rSCAN gives sodium silver manganese hydride (NaAgMnH6) in F-43m (remark: doubtful) a mh* (harmonic average over directions) of 0.689 mₑ.
DFT-LDA gives gallium aluminum nitride (GaAl4N5) in Imm2 (remark: doubtful) a mh* (harmonic average over directions) of 0.893 mₑ.
rVV10 gives C16H30Si2 in P-1 a mh* (harmonic average over directions) of 2.876 mₑ.
DFT (PBEsol) gives SnGe2Si5 in Pmm2 (remark: doubtful: the gap is so narrow that the bands may be inverted) a mh* (harmonic average over directions) of 0.155 mₑ.